transition-state theory on r2SCAN+rVV10 run on single Ne atom on free-standing graphene, divacancy with 4 rim C → N substitutions (remark: not checked against measurements; rough, by a factor of ten or more; no tunnelling) finished: log10 of the number of permeation-barrier crossings per pore per second from feed gas at 1 bar and 25 °C = -47.0, log10(A/s⁻¹) for barrier crossing through the sheet, per pore, from the gas at 1 bar and 25 °C = 5.4, log10 of the number of permeation-barrier crossings per pore per second from feed gas at 1 bar and 400 °C = -17.5, log10(A/s⁻¹) for barrier crossing through the sheet, per pore, from the gas at 1 bar and 400 °C = 5.7
transition-state theory on RPBE-D3(0) on r2SCAN+rVV10 geometries run on one He atom on free-standing graphene with a trivacancy (remark: not checked against measurements; assumes that the spin changes freely; rough, by a factor of ten or more; no tunnelling) finished: log10 of the number of permeation-barrier crossings per pore per second from feed gas at 1 bar and 25 °C = -21.9, log10 of the number of permeation-barrier crossings per pore per second from feed gas at 1 bar and 400 °C = -5.9
transition-state theory on rev-vdW-DF2 on r2SCAN+rVV10 geometries run on single P atom on a freestanding 1H-WS2 monolayer with one S vacancy in the top surface (remark: not checked against measurements; bonds of the sheet break open; new bonds form within the sheet; a lower path may be missing; the atom probably desorbs more easily than it passes; rough, by a factor of ten or more; no tunnelling) finished: log₁₀ of the TST rate in s⁻¹ for crossing the sheet, starting where a guest arriving from above lands, 25 °C = -98.2, log₁₀ of the TST rate in s⁻¹ for crossing the sheet, starting where a guest arriving from above lands, 400 °C = -36.4